Computed values

Within PBEsol on r²SCAN geometries, a Hf substitutional on vanadium in V2N (No. 162) (remark: not checked against measurements) is found to have a solution energy of Hf relative to bulk Hf and bulk V of 0.41 eV.
Within r²SCAN ΔSCF, an O atom (neighbours Ga at 1.86 Å (which has 4 O), Ga at 1.94 Å (5 O), Zn at 2.05 Å (4 O), Zn at 2.17 Å (4 O); 2.48 Å from the defect) at an O vacancy holding one H (charge -1; as H on metal; the missing O was bonded to 3 Ga and 1 Zn; nearest metals Ga at 1.5 Å, Ga at 1.8 Å, Zn at 2.2 Å, Ga at 2.4 Å and Zn at 3.4 Å) in amorphous phase of In-Ga-Zn-O with 1:4:1 cation stoichiometry (remark: not checked against measurements; a learned potential made the glass; it may ionize in a larger cell; metals trap two of the electrons, and in HSE06 such forms are almost never as stable as charge +1; without the cell's charged background, about 0.2 eV higher per unit of positive charge) is found to have an O 1s core-level shift (CLS) from the mean O binding energy in the pristine film of -0.15 eV.